| Formula | Symmetry | System | Method | Remark | Result |
|---|---|---|---|---|---|
| Ti2AlC | P63/mmc | In on Ti's site | r²SCAN | not checked against measurements | defect formation energy of dissolved In, chemical potentials fixed by bulk In and bulk Ti 3.35 eV |
| AlRh | Pm-3m, #221 | In_Rh center, chemical-potential range limited by precipitation of the pure elements or by vacancies forming spontaneously, without other compounds as competing phases | PBEsol on r²SCAN geometries | not checked against measurements; may not be converged with the cell's size | solution energy of In under Rh-rich conditions, relative to bulk In 4.31 eV; solution energy of In under Al-rich conditions, relative to bulk In 2.37 eV |
| a-Si:H supercell of composition H12Si108 (hydrogen atomic fraction 10%) | - | one Xe atom, lowest-energy site in one cell, centered 2.82 Å from the nearest atom of the pristine glass, shortest contact Xe–Si 3.05 Å | rev-vdW-DF2 on r²SCAN+rVV10 geometries | not checked against measurements; a learned potential made the glass | ΔE_sol (free gas → dissolved state, negative if exothermic) 1.22 eV |
| interstitial W atom in hydrogenated amorphous silicon containing 10 at.% hydrogen | - | q = +1, E_F = E_g/2 above the VBM, average of the lowest-energy sites of all cells | r²SCAN | not checked against measurements; a learned potential made the glass; charge or spin leaves the guest in some cells | incorporation energy with respect to bulk W 0.50 eV; formation energy with μ_W set to the energy of an isolated W atom -7.42 eV |
| Al2Pt | Fm-3m, #225 | Rh_Pt center | optB86b-vdW on r²SCAN geometries | not checked against measurements | defect formation energy of dissolved Rh, chemical potentials fixed by bulk Rh and bulk Pt 0.71 eV |
| Au dissolved interstitially in a-SiCN:H with 39% H | - | q = -1, E_F = E_g/2 above the VBM, average of the lowest-energy sites of all cells | r²SCAN | not checked against measurements; the glass is a bond-switching model | incorporation energy with respect to bulk Au 1.09 eV; formation energy with μ_Au set to the energy of an isolated Au atom -2.34 eV |
| Pd2Si | P-62m | Os on Pd's site, the lowest of the inequivalent sites, rich limits set by the pure elements or spontaneous vacancies, ignoring other compounds | PBEsol on r²SCAN geometries | not checked against measurements | solution energy of Os under Pd-rich conditions, relative to bulk Os 1.72 eV; solution energy of Os under Si-rich conditions, relative to bulk Os 0.57 eV |
| Ni2Si | Pnma, #62 | Ga_Ni center, most stable of the symmetry-inequivalent sites, chemical-potential limits from the pure elements or the onset of spontaneous vacancies, other compounds neglected | r²SCAN | not checked against measurements | solution energy of Ga under Ni-rich conditions, relative to bulk Ga 1.61 eV; solution energy of Ga under Si-rich conditions, relative to bulk Ga 0.82 eV |
| VN | P-6m2, #187 | Mo_i center | optB86b-vdW on r²SCAN geometries | not checked against measurements; it pushes an atom of V off its site | heat of solution of Mo from bulk molybdenum 10.36 eV |
| W2N | I41/amd, #141 | Fe_i center | optB86b-vdW on r²SCAN geometries | not checked against measurements; the host's order may not be its lowest; a lower, disordered structure isn't counted | heat of solution of Fe from bulk iron 3.64 eV |
| Al3Ru2 | I4/mmm, #139 | Y_Ru center | optB86b-vdW on r²SCAN geometries | not checked against measurements | defect formation energy of dissolved Y, chemical potentials fixed by bulk Y and bulk Ru 2.46 eV |
| ZrC | Fm-3m, #225 | Si_C center | optB86b-vdW on r²SCAN geometries | not checked against measurements | solution energy of Si relative to bulk Si and diamond 2.57 eV |
| TaB2 | P6/mmm, #191 | Re_Ta center | r²SCAN | not checked against measurements; the ideal crystal is unstable in this method | defect formation energy of dissolved Re, chemical potentials fixed by bulk Re and bulk Ta 2.68 eV |
| WC | P-6m2, #187 | Ti_W center | RPBE on r²SCAN geometries | not checked against measurements; may not be converged with the cell's size | defect formation energy of dissolved Ti, chemical potentials fixed by bulk Ti and bulk W 0.16 eV |
| TiRu | Pm-3m, #221 | Zn_Ti center | optB86b-vdW on r²SCAN geometries | not checked against measurements; may not be converged with the cell's size | defect formation energy of dissolved Zn, chemical potentials fixed by bulk Zn and bulk Ti 0.80 eV |
| AlNi | Pm-3m, #221 | La_Al center | PBEsol on r²SCAN geometries | not checked against measurements | defect formation energy of dissolved La, chemical potentials fixed by bulk La and bulk Al 3.71 eV |
| Al3Nb | I4/mmm, #139 | Zr_Nb center, chemical-potential range limited by precipitation of the pure elements or by vacancies forming spontaneously, without other compounds as competing phases | RPBE on r²SCAN geometries | not checked against measurements | solution energy of Zr under Nb-rich conditions, relative to bulk Zr 0.02 eV; solution energy of Zr under Al-rich conditions, relative to bulk Zr -1.65 eV |
| single interstitial Si atom in a-TiN | - | relaxed from the largest voids, site-averaged | r²SCAN | not checked against measurements; a learned potential made the glass; the glass settled further at some sites | incorporation energy with respect to bulk Si 0.62 eV |
| amorphous TiSi2O6 | - | one Xe atom, at one cell's lowest site, centred 3.06 Å from the nearest atom of the undisturbed glass, closest contact Xe to O 3.22 Å | r²SCAN+rVV10 | not checked against measurements; a learned potential made the glass | ΔE_sol (free gas → dissolved state, negative if exothermic) -0.25 eV; vibrational zero-point contribution to the solution energy E_sol 0.01 eV |
| Mo3Si | Pm-3n, #223 | Ta_Si center, chemical-potential range limited by precipitation of the pure elements or by vacancies forming spontaneously, without other compounds as competing phases | optB86b-vdW on r²SCAN geometries | not checked against measurements | solution energy of Ta under Mo-rich conditions, relative to bulk Ta 0.65 eV; solution energy of Ta under Si-rich conditions, relative to bulk Ta 1.87 eV |
| TiSi | Pnma, #62 | Ge_Si center | PBEsol on r²SCAN geometries | not checked against measurements | defect formation energy of dissolved Ge, chemical potentials fixed by bulk Ge and bulk Si 0.40 eV |
| single interstitial La atom in a-WO3 | - | q = +3, E_F = E_g/2 above the VBM, average of the lowest-energy sites of all cells | r²SCAN | not checked against measurements; a learned potential made the glass; the glass settled further in some cells | incorporation energy with respect to bulk La -11.32 eV; formation energy with μ_La set to the energy of an isolated La atom -15.25 eV |
| W2C | P-31m, #162 | Os_C center, energetically preferred site among the inequivalent ones | r²SCAN | not checked against measurements | solution energy of Os relative to bulk Os and diamond 5.03 eV |
| single interstitial W atom in a-GeSe | - | q = +3, E_F = E_g/2 above the VBM, average of the lowest-energy sites of all cells | HSE06 on r²SCAN geometries | not checked against measurements; a learned potential made the glass | formation energy with μ_W set to the energy of an isolated W atom -5.79 eV |